Calculated properties

the gas-phase reaction MoCpH(CO)3 → MoCpH(CO)2 + CO / ωB97M(2)//PBE0-D3(BJ) (remark: this method missed its lab check; a ground state's spin is unsure) / enthalpy of bond dissociation at 298 K 215.5 kJ/mol
gas-phase reaction CrO → Cr + O / ωB97M(2)//PBE0-D3(BJ) (remark: not checked against measurements) / enthalpy of bond dissociation at 298 K 467.9 kJ/mol
gas-phase reaction ZnCl(NHiPr) → ZnCl + NHiPr / ωB97M(2)//PBE0-D3(BJ) (remark: not checked against measurements) / enthalpy of bond dissociation at 298 K 325.3 kJ/mol
gas-phase reaction AlH2(nPr) → AlH2 + nPr / CCSD(T)//PBE0-D3(BJ) (remark: not checked against measurements) / enthalpy of bond dissociation at 298 K 322.5 kJ/mol